Simulation summary

[SevenNet-l3i5+D3(BJ) (machine-learned potential)] tetragonal AlSc₇N₈ [I4/mmm]: volume = 10.9 Å³/atom
[PBEsol] trigonal NiMg₂O₃ [P-3m1]: volume = 9.2 Å³/atom
[PBEsol] rhombohedral Zn₃MgCa₂ [R-3m]: volume = 20.9 Å³/atom
[PBEsol] rhombohedral AuCa₂O₂Br [R-3m]: volume = 19.4 Å³/atom
[rVV10] monoclinic Sn₂ZrTe₆ [C2/m]: volume = 32.8 Å³/atom
[HSE06] tetragonal TlRh₂CaSi [I4mm], 5 GPa: volume = 18.5 Å³/atom
[PBEsol+D3(BJ)] cubic ZnO₂: volume = 9.5 Å³/atom
[HSE06] orthorhombic AlB₃AsSb₃ [Pmm2]: volume = 19.2 Å³/atom
[LDA] trigonal Ba₃OS₂ [P-3m1], uniaxial strain ∥ [1-100]: +1.6%: volume = 26.9 Å³/atom
[HSE12] ThCr2Si2-type Co₂SrSi₂: volume = 16.2 Å³/atom
[PBEsol] rhombohedral Cd₂Ir₃Zr₂ [R-3m]: volume = 18.5 Å³/atom
[LDA] tetragonal Ba₂HFI₂ [P-4m2], uniaxial strain ∥ [110]: +0.8%: volume = 26.4 Å³/atom